Calculated properties

r²SCAN+SOC run on Al10Ba10InSn (No. 25) (remark: doubtful: it includes the strain energy of another functional's geometry) finished: formation enthalpy = -0.40 eV/atom
PET-OMat-S+D3(BJ) (machine-learned potential) run on Cl4MgZn (No. 10) finished: formation enthalpy = -1.75 eV/atom
rev-vdW-DF2 run on Ba2Ge2S3Se3 (No. 12) finished: formation enthalpy = -0.95 eV/atom
PET-OMAD-S (machine-learned potential) run on N5Nb2RuZr2 (No. 160) finished: formation enthalpy = -1.18 eV/atom
RPBE run on BaCaNb2O6 (Imm2) (remark: doubtful: it includes the strain energy of another functional's geometry) finished: formation enthalpy = -2.71 eV/atom
PBEsol run on O3SrTi (No. 99) finished: formation enthalpy = -3.24 eV/atom; vs experiment: O3SrTi (perovskite, Pm-3m): formation enthalpy = -397 kcal/mol (298 K)
r²SCAN+rVV10 run on C4Ge2Pb3Ta3 (No. 156) finished: formation enthalpy = 0.68 eV/atom
PBEsol run on NSc (No. 194) finished: formation enthalpy = -1.74 eV/atom; vs experiment: NSc (Fm-3m): formation enthalpy = -313.8 kJ/mol (298.15 K)
PET-OMAD-S (machine-learned potential) run on AgBGe (No. 194) finished: formation enthalpy = 0.55 eV/atom
MACE-MPA-0 (machine-learned potential) run on Ge4Ni3PtRu3 (No. 156) finished: formation enthalpy = -0.16 eV/atom
PBE+U run on SrBi2Fe2O7 (R32) finished: formation enthalpy = -1.90 eV/atom
LDA run on fluorite-type Al2Cu (Fm-3m), started as Fm-3m finished: formation enthalpy = -0.21 eV/atom; vs experiment: Al2Cu (I4/mcm): formation enthalpy = -9.75 kcal/mol, or -0.141 eV/atom (298 K)
PBEsol+D3 run on BiSbSe3 (R3m) finished: formation enthalpy = -0.35 eV/atom
LAK run on AlGa5NSb5 (No. 8) (remark: doubtful: it includes the strain energy of another functional's geometry) finished: formation enthalpy = -0.08 eV/atom
PBEsol run on AlSbV6 (No. 200) finished: formation enthalpy = -0.14 eV/atom
SevenNet-0 (machine-learned potential) run on In2Ga2SSe3 (P3m1) (remark: doubtful: it includes the strain energy of another functional's geometry) finished: formation enthalpy = -0.53 eV/atom
PBEsol run on Mg2O5Sn3 (No. 119) finished: formation enthalpy = -1.65 eV/atom
SCAN run on rhombohedral double perovskite Ba2BiO6Ta (remark: doubtful: it includes the strain energy of another functional's geometry) finished: formation enthalpy = -2.77 eV/atom
r2SCAN run on BiPRu4 (No. 99) finished: formation enthalpy = 0.21 eV/atom
PET-MAD-S 1.6 (machine-learned potential) run on CNbSiV (No. 160) finished: formation enthalpy = -0.49 eV/atom
LDA run on Co3Li4O8Ru (No. 166) (remark: doubtful: it includes the strain energy of another functional's geometry) finished: formation enthalpy = -1.76 eV/atom
r2SCAN run on Se2TeZn3 (No. 164) finished: formation enthalpy = -0.41 eV/atom
MACE-MPA-0 (machine-learned potential) run on Ag2BiAsSnS6 (P312) finished: formation enthalpy = -0.15 eV/atom
PBEsol run on Hf2O9Sr3Ti (No. 164) finished: formation enthalpy = -3.41 eV/atom